Calculated properties

formula & space group & system & method & adsorption energy of intact H$_2$ (r²SCAN) [eV] \\
\hline
N$_5$Y$_4$Zr & I4/mmm, #139 & (001) face & r2SCAN & -0.07 \\
CuSiZr & Pnma, #62 & (210) face & r2SCAN & -0.37 \\
MnO$_4$Se$_5$Th$_4$ & C2/m, #12 & (001) face & r2SCAN & -0.22 \\
gadolinium diboride & P6/mmm, #191 & (10$\bar{1}$1) face & r2SCAN & -0.16 \\